First-principles data

Cu$_{2}$Al$_{3}$ (P$\bar{3}$m1, no. 164) by DFT (PBE) => atomic volume 15.0 Å³/atom
Sc2InGaN4 (P2/m) by DFT (PBE) => formation energy from the elements -0.82 eV per atom
NbRu2Al (P4/mmm), +6.75% shear strain between [110] and [001] by PET-OMAD-S (machine-learned potential) => E(ε) − E(0) 21.76 meV/atom, shear stress σ$_{s}$ 7.245 GPa
BiSb$_{3}$Te$_{6}$ (R3m, no. 160), (0001) in-plane biaxial strain of -1.5% by DFT-LDA => E(ε) − E(0) 3.379 meV/atom, average of the two in-plane principal stresses (tension taken as positive) -1.152 GPa
ordered In$_{0.75}$Ga$_{0.25}$Se (Pm, no. 6) by HSE06@PBE => calculated smallest valence-to-conduction band gap at the same k-point 0.951 eV
In$_{4}$Te$_{2}$SeS (Cm, no. 8), (100) in-plane biaxial strain of -0.75% by HSE06@PBE => calculated smallest valence-to-conduction band gap at the same k-point 1.039 eV
TaVN$_{2}$ (P$\bar{6}$, no. 174) by RPBE (remark: doubtful) => density of states within about 0.4 eV of the Fermi energy 0.233 states/eV per atom
LaYSc2O6 (I-42m) by DFT (PBEsol) => calculated energy band gap 3.23 eV
Zn5S4Se (R3m) by Stillinger-Weber (force field) => lowest zone-center optical phonon frequency (negative if imaginary) 46.82 cm^-1
LaYO$_{3}$ (P3m1, no. 156) by rSCAN => harmonic mean of the directional hole effective masses 1.206 m₀
TaVMoC$_{2}$ (R3m, no. 160), +4.5% [1$\bar{1}$00] uniaxial strain, lateral dimensions fixed by r2SCAN meta-GGA => calculated energy band gap 0.00 eV
NbFeB (P$\bar{6}$2m, no. 189) by DFT (PBEsol) => formation energy from the elements -0.64 eV per atom
BaPbSn2O6 (Amm2), -1.6% biaxial strain in the (001) plane by DFT (PBE) => E(ε) − E(0) 6.754 meV/atom, average of the two in-plane principal stresses (tension taken as positive) -4.641 GPa
LuPtCd$_{2}$ (P4/mmm, no. 123) by PET-OMat-S (machine-learned potential) (remark: without LO-TO splitting) => highest phonon wavenumber at q = 0 (without LO–TO splitting) 150 cm^-1
InGaAsP (Pmm2, no. 25) by DFT-LDA => calculated energy band gap 0.00 eV
AgAl$_{7}$ (P$\bar{6}$m2, no. 187) by EAM (force field) (remark: without LO-TO splitting) => highest phonon wavenumber at q = 0 (without LO–TO splitting) 273 cm^-1